Calculated properties

formula, symmetry, case, functional, remark, result
In2AuBaGe, I4mm, -, LDA, without LO-TO splitting, highest-frequency Γ mode without LO–TO splitting 196 cm-1
ordered In0.5Al0.5P0.25Sb0.25As0.5, Cmm2, -, rSCAN, -, directionally averaged hole effective mass (harmonic mean) 0.167 mₑ; mixing energy relative to In2Al2PAs3 and In2Al2PSb3 in the Cmm2 structure 18.83 meV/atom
Sc3C2, P-3m1, "N incorporated on the C sublattice, on 1 of 14 sublattice sites", AM05, doubtful: it includes the strain energy of another functional's geometry, substitution energy E_sub -3.49 eV
FeCoNi4, Pmm2, -, PET-OMat-S (machine-learned potential), -, VRH shear modulus G 90.76 GPa; E_VRH 234.0 GPa; VRH Poisson's ratio 0.289; longitudinal wave speed cL in a polycrystal 5.880 km/s; polycrystalline shear wave velocity 3.203 km/s; Debye temperature derived from elastic moduli 479.2 K
RhCr(1 0 0), Cmmm, film 8.6 angstroms in thickness, MACE-MPA-0 (machine-learned potential), -, specific surface energy 2.40 J m-2
FeRh3Al2, P4/mmm, -, HSE06, -, density of states within about 0.2 eV of the Fermi energy 0.262 states/eV per atom; spin polarization near EF -36.27 %; max. atomic spin moment ms 3.711 μB
IrCu6, P-1, -, HSE06, -, density of states within about 0.4 eV of the Fermi energy 0.354 states/eV per atom
AlPt2Y3Mg3, P31m, "neutral Pt vacancy defect, 54 atoms per supercell", r²SCAN, -, average outward movement of the atoms coordinating the defect site 0.092 Å; largest displacement magnitude among host-lattice atoms 0.138 Å